DFT results

CsKPt4Se6 (space group R3m) by PBEsol => bulk modulus 27 GPa
manganese metal (Mn) (space group #225) by MEAM (force field) => bulk modulus 136 GPa; vs measured: Mn (I-43m): bulk modulus 123.56 GPa (298 K)
AlInS3 (space group #155) by PBEsol => bulk modulus 92 GPa
Ga3In2As5 (space group #5) by PET-MAD-S 1.6 (machine-learned potential) => bulk modulus 59 GPa
W2ZnCdO8 (space group #3) by PBEsol => bulk modulus 139 GPa
Ag3Cu3Sn2 (space group Pm) by PET-OMAD-S (machine-learned potential) => bulk modulus 100 GPa
Ti3Hf4N7 (space group #166) by SevenNet-0 (machine-learned potential) => bulk modulus 278 GPa
BiNbLi2O6 (space group #148) by PBEsol => bulk modulus 128 GPa
fcc palladium by PET-OMAD-S (machine-learned potential) => bulk modulus 206 GPa; vs measured: bulk modulus 193.1 GPa (fcc, 298 K, derived from single-crystal elastic constants)
Al4As3P (space group P-43m) by GFN1-xTB (tight binding) => bulk modulus 68 GPa
Fe3NiO4 (space group Pm-3m) by PET-OMat-S (machine-learned potential) => bulk modulus 148 GPa
Pd4Pt2GeSi2 (space group #38) by SevenNet-l3i5 (machine-learned potential) => bulk modulus 169 GPa
Ni2GeSi (space group #31) by MACE-MPA-0 (machine-learned potential) => bulk modulus 148 GPa
Al4CuIr (space group #97) by MACE-MPA-0 (machine-learned potential) => bulk modulus 153 GPa
Hf8C5 (space group #166) by PET-OMat-S (machine-learned potential) => bulk modulus 174 GPa
Al2Zr4SbP (space group #6) by PET-MAD-S 1.6 (machine-learned potential) => bulk modulus 115 GPa
Al4Rh3Ru (space group #229) by r2SCAN => bulk modulus 218 GPa
Cd6Te3SSe2 (space group Cm) by PBE => bulk modulus 40 GPa
Bi2CoMnSb2 (space group #6) by SevenNet-l3i5 (machine-learned potential) => bulk modulus 62 GPa
Cd2ZnMg2O5 (space group #8) by MACE-MPA-0 (machine-learned potential) => bulk modulus 100 GPa
RuAlLa (space group #74) by PET-OMat-S (machine-learned potential) => bulk modulus 92 GPa
zirconium mononitride (ZrN) (space group #194) by PBEsol => bulk modulus 265 GPa; vs measured: ZrN (Fm-3m): bulk modulus 248 GPa
ScLu3S4 (space group #221) by MACE-MPA-0 (machine-learned potential) => bulk modulus 104 GPa
CdO (space group Fm-3m) by PBEsol => bulk modulus 144 GPa; vs measured: bulk modulus 140 GPa